Simulation summary

β-MoSi<sub>2</sub>, B<sub>i</sub> defect | HSE (remark: a lower state may be missing; a further charge may be stable; this method missed its lab check) | highest stable charge: 3 e
thermal atomic layer deposition of NbSi<sub>2</sub> from NbCl<sub>5</sub>, followed by SiHCl<sub>3</sub> and then H<sub>2</sub>, on the Si-terminated NbSi<sub>2</sub>(10-12) surface, doses: 10 Pa for 2 s then 100 Pa for 10 s then 100 Pa for 10 s, with 5 s purges | a mean-field microkinetic model on RPBE//rev-vdW-DF2 (worse than guessing on published processes) (remark: this model missed its lab check; some by-products' volatility is assumed; saturation is unsure, as dense layers rebuild the surface; etching; that may be false, as this functional puts deposition too far uphill) | net Nb growth per cycle (200 °C): -0.17 atoms/nm² | net Si growth per cycle (200 °C): -0.34 atoms/nm² | net Nb growth per cycle (300 °C): -0.48 atoms/nm² | net Si growth per cycle (300 °C): -0.98 atoms/nm² | net Nb growth per cycle (400 °C): -0.59 atoms/nm² | net Si growth per cycle (400 °C): -1.2 atoms/nm²
a 4-atom Mo cluster on monolayer MoTe2, lowest form found, unreacted with the surface | HSE06+D3(BJ)//r2SCAN+rVV10 (remark: the same calculation in r2SCAN+rVV10 missed its lab check; the program warned about an electronic state) | binding energy per atom against free atoms (positive if bound): 2.82 eV
wurtzite ZnO in P6<sub>3</sub>mc, hexagonal, Au<sub>Zn</sub> defect, charge +2, spin 1/2, about Cs symmetry, nucleus: Zn with 4 O at 1.94 to 2.01 Å, 2.01 Å from the atom with the most spin, mean of 2 alike | HSE (remark: the isotropic part lacks core polarization) | isotropic ⁶⁷Zn hyperfine coupling a: -16.1 MHz | axial ⁶⁷Zn hyperfine coupling b (A∥ = a + 2b): -1.82 MHz
gaseous La(OMe)2⁺, singlet, cation of: dimethoxolanthanum | ωB97X-D3(BJ) | zero-point energy: 2.260 eV
gaseous PhNO2, name: nitrobenzene | ωB97M-V without VV10//ωB97X-D3(BJ) | dipole moment: 4.52 D | mean static electronic polarizability: 12.9 Å³
NH adsorbate on the clean (110) surface of tungsten, coverage 0.88 × 10¹⁴ cm⁻², molecular state | rev-vdW-DF2 | shortest bond from adsorbate N to surface W: 2.11 Å
amorphous Ga-Zn oxide (Ga:Zn = 5:1), O atom (bonded to 3 Ga; 2.89 Å from the defect) at interstitial H (charge -1; as H on metal; nearest metals Ga at 1.6 Å, Ga at 2.1 Å, Ga at 3.0 Å, Ga at 3.1 Å and Zn at 3.3 Å) | r²SCAN (remark: such values missed their lab check; a learned potential made the glass; usually not the lowest form at this charge; includes a lasting rearrangement of the glass) | quadrupole coupling C_Q of ¹⁷O: 5.02 MHz | field-gradient asymmetry η: 0.32
TaSi2 in P6222, Se on Si's site at the stacking fault on (0001), with a shift of 1/6[2-1-10] | RPBE on r2SCAN geometries (remark: not checked against measurements) | segregation energy (on the site nearest the fault plane, negative if bound): -0.264 eV | segregation energy (on the lowest site near the fault, negative if bound): -0.563 eV
gas-phase reaction RhCl(cod) → RhCl + cod, cod: 1,5-cyclooctadiene | ωB97M-V//PBE0-D3(BJ) (remark: not checked against measurements; unsure, as CCSD(T) disagrees; spin-orbit coupling is treated only roughly) | bond dissociation enthalpy at 298 K: 301.2 kJ/mol | Gibbs energy of reaction at 298 K and 1 bar: 245 kJ/mol | Gibbs energy of reaction at 500 K and 1 bar: 206 kJ/mol | Gibbs energy of reaction at 700 K and 1 bar: 168 kJ/mol
TaN in P-6m2, hexagonal, chlorine atoms randomly occupying nitrogen lattice sites, 5.9 defects per 100 lattice sites, i.e. 12% of the N sublattice | GGA-PBEsol | typical distance from Cl to the nearest Cl: 2.97 Å | typical distance from Cl to the nearest N: 2.93 Å | typical distance from Cl to the nearest Ta: 2.34 Å | typical distance from N to the nearest N: 2.90 Å | typical distance from N to the nearest Ta: 2.19 Å | typical distance from Ta to the nearest Ta: 2.85 Å
HBr/m-ZrO<sub>2</sub>(-111) at a coverage of 6.8 HBr per nm², starting from the clean surface, removal of one surface atom as H2O(g), 1.33 nm² surface cell | HSE06//r2SCAN+rVV10 (remark: not checked against measurements; a rebuilt layer, which a real surface needn't reach; an upper bound) | removal energy (at the easiest site found, with any ligands taken from the surface): 0.85 eV
V_O + N near the interface of a-HfO<sub>2</sub> on a-In<sub>2</sub>O<sub>3</sub>, 6.5 angstroms inside the In<sub>2</sub>O<sub>3</sub> (amorphous) from interface 1 | r²SCAN (remark: one site in one model; a lower structure may be missing; includes a wider rearrangement of the stack; not checked against measurements) | binding energy (positive if bound) relative to a free N atom (Fermi level at the VBM of amorphous In2O3): 7.06 eV | binding energy (positive if bound) relative to a free N atom (Fermi level at mid-gap of amorphous In2O3): 5.94 eV | binding energy (positive if bound) relative to a free N atom (Fermi level at the CBM of amorphous In2O3): 4.81 eV
elementary step BHN(C(CH<sub>3</sub>)(NCH<sub>3</sub>))(CH<sub>3</sub>)* → BN(C(CH<sub>3</sub>)(NCH<sub>3</sub>))(CH<sub>3</sub>)* + H* on the (0001) surface of ruthenium | harmonic transition-state theory on rev-vdW-DF2 (remark: this method missed its lab check on barriers) | log10 of the forward rate constant in s⁻¹ (200 °C): 11.5 | log10 of the forward rate constant in s⁻¹ (300 °C): 11.9 | log10 of the forward rate constant in s⁻¹ (400 °C): 12.2 | log10 of the backward rate constant in s⁻¹ (300 °C, per site at unit coverages): 10.3
dissociation of adsorbed SiCl<sub>2</sub> into adsorbed SiCl and Cl on the Co/Si-terminated CoSi(100) surface | harmonic transition-state theory on optB88-vdW//rev-vdW-DF2 (remark: the same calculation in rev-vdW-DF2 missed its lab check on barriers; the saddle has no imaginary mode on a rigid slab) | log10 of the forward rate constant in s⁻¹ (200 °C): 10.2 | log10 of the forward rate constant in s⁻¹ (300 °C): 10.6 | log10 of the forward rate constant in s⁻¹ (400 °C): 10.9 | log10 of the backward rate constant in s⁻¹ (300 °C, per site at unit coverages): 9.9 | log10 of the reaction probability per collision from the gas (300 °C): 0.0
amorphous In-Zn oxide (In:Zn = 1:3), Zn atom (bonded to 4 O; 3.83 Å from the defect) at an O vacancy (charge +2; the missing O was bonded to 2 In and 1 Zn; nearest metals In at 2.3 Å, Zn at 2.3 Å, In at 2.7 Å, Zn at 2.8 Å and Zn at 2.9 Å) | LAK on r2SCAN geometries (remark: such values missed their lab check; a learned potential made the glass; the sign means little, as η is near 1) | quadrupole coupling C_Q of ⁶⁷Zn: 19.1 MHz
gas-phase electron-impact dissociative ionization e + AlClBr<sub>2</sub> → AlClBr⁺ + Br + 2e | CCSD(T)//ωB97X-D3(BJ) (remark: not checked against measurements) | thermochemical threshold energy at 0 K: 11.90 eV
3R-InSe, F<sub>i</sub> defect, each chemical potential set to the energy per atom of the pure element | rev-vdW-DF2 with HSE06 band edges (remark: a lower state may be missing; not checked against measurements) | formation energy with Fermi level in mid gap: -2.99 eV | most stable charge with Fermi level in mid gap: -1 e
reaction [Ga(H<sub>2</sub>O)<sub>6</sub>]³⁺ + C<sub>4</sub>H<sub>4</sub>O<sub>4</sub>²⁻ ⇌ [Ga(C<sub>4</sub>H<sub>4</sub>O<sub>4</sub>)(H<sub>2</sub>O)<sub>5</sub>]⁺ + H<sub>2</sub>O in aqueous solution, ligand, in any protonation state: succinate | r2SCAN-D4/SMD//B3LYP-D4 with 12 explicit outer waters (remark: the same calculation in ωB97M-V/SMD missed its lab check; the method's mean absolute error on like measurements is 1.9 log units) | log10 of the binding constant at 25 °C: 7.9
low-cristobalite SiO<sub>2</sub> (101) facet terminated by single silanols at 4.9/nm², C atom (in a molecule with no bond to the surface; bonded to 2 H and 2 C; one of 2 alike) of intact adsorbed trimethyl(pyrrolidino)silane, areal coverage of 0.61 per square nanometer | r2SCAN on r2SCAN+rVV10 geometries | Bader charge of C (ground state): 0.05 e | Bader charge of C (with the core hole, counting its charge): -1.08 e | adsorbate's gain of Bader electrons with the core hole (which overstates the charge transfer): 0.05 | range of the initial-state C 1s shifts over the like atoms (highest less lowest): 0.15 eV
H-covered Si(110), band of the bend of SiH bonded to Ge and two Si (2 modes per cell) at the reacting site before the step H* + H* → H2(g) (at two bonded surface atoms (Ge-H and Ge-H)), 1.3 nm² cell | rev-vdW-DF2 (remark: not checked against measurements) | infrared intensity (per cell, field normal to the surface): 1.0 km/mol
1-dimethylamino-2-methyl-2-propanol adsorbed on hydroxylated α-Al2O3(0001), with 15.3 bridging OH per nm², coverage 0.73 × 10¹⁴ cm⁻², molecular state | rev-vdW-DF2//r2SCAN+rVV10 (remark: not checked against measurements) | adsorption energy (negative if bound): -1.01 eV
NH<sub>2</sub>/OH/NH-terminated amorphous Si<sub>2</sub>N<sub>2</sub>O (1.7, 3.4 and 3.4 groups/nm², respectively), reaction N-H* + Hf(NEtMe)4 → N-Hf(NEtMe)3* + HNEtMe (Hf(NEtMe)4 = tetrakis(ethylmethylamido)hafnium), 1.18 nm² supercell | ωB97M-V//r2SCAN+rVV10 (remark: not checked against measurements; its edge-sharing tetrahedra may be unusually reactive; one patch of a glass that a learned potential made; the gaseous product is hardly bound there; the slab has a lower form) | reaction energy (from the separated reactants to the adsorbed products): -1.32 eV
Rh in Fm-3m, cubic, La<sub>Rh</sub> defect | RPBE on r2SCAN geometries (remark: not checked against measurements) | solution energy (against bulk La): 0.39 eV